DFT results

Formula & Symmetry & System & Theory & Result \\
\hline
Ti$_4$Nb$_3$Pt$_5$B$_{15}$ & P3m1 & - & r2SCAN & density 9.65 g cm⁻³; decomposition energy (negative if stable) 64 meV/atom; cohesive energy (E$_{coh}$) 6.66 eV per atom; DOS(E$_F$) 0.22 per eV per atom \\
K$_2$Si$_4$O$_9$ & P6$_3$/m & (0001) face & r2SCAN & surface energy 1.4 J/m2 \\